amorphous HfO2 surface at a coverage of 6.7 F atoms per nm², surface Hf atom (bonded to 3 O, 4 F and H; 2.7 Å below the adsorbate-free surface's top heavy atom) beside intact adsorbed Si2H6, coverage 0.84 per nm² | HSE06 ΔSCF on r2SCAN+rVV10 geometries (remark: its lab check passed, but had no case like this; one small patch, and a learned potential made the glass; the surface is metastable, as it has a lower form; its calibration, in a metal, may not carry over; less sure for a transition metal in a compound) | Hf 4f7/2 BE (vs. E_vac of the adsorbate-free surface, one-point calibration to experiment): 22.78 eV